Simulation summary

Q: What does DFT-LDA give for the (110) surface of NiCu3 [P4/mmm] (7.1 Å film)?
A: The density of states within about 0.2 eV of the Fermi energy is 0.656 states/eV per atom.

Q: What does HSE give for Ag₂BaGeSeTe₃ [P1] (remark: doubtful)?
A: The theoretical largest eigenvalue gap in the neighborhood of the Fermi level is 0.691 eV.

Q: What does r²SCAN give for Co₂GaHf [P6₃/mmc]?
A: The unit cell dimension a is 4.024 angstrom and the unit-cell parameter c is 7.940 angstrom.

Task: estimate the HSE result for MgZnPt6 [Fm-3m].
Answer: density of states within about 0.4 eV of the Fermi energy 0.637 states/eV per atom, maximum phonon frequency at Γ (simulation cell) 284.6 1/cm and excess enthalpy over a mechanical mixture of Pm-3m MgPt₃ and Pm-3m ZnPt₃ 1.957 meV/atom

Task: estimate the r²SCAN result for S substituting for P (site 2 of 2) in Ga2NP [P1] (1 in 8).
Answer: ΔE_sub 0.13 eV

Q: What does MEAM (force field) give for Co₈Mn [I4/mmm]?
A: The lowest Γ-point phonon frequency excluding acoustic modes (imaginary reported as negative) is 163.4 1/cm.

Task: estimate the HSE result for a neutral Te vacancy (site 2 of 8) in CdHgTe₈Zn₆ [Cm] (32-atom supercell, elemental reference states).
Answer: ΔE_f 3.23 eV

Q: What does r²SCAN give for In substituting for Mg in MgCu2Zn4 [I4/mmm] (1 in 4)?
A: The unit cell dimension a is 6.404 angstrom, the unit-cell parameter c is 4.902 angstrom, the average distance from the impurity site to the 20 nearest atoms is 3.155 angstrom and the change in average atomic volume is 1.141 %.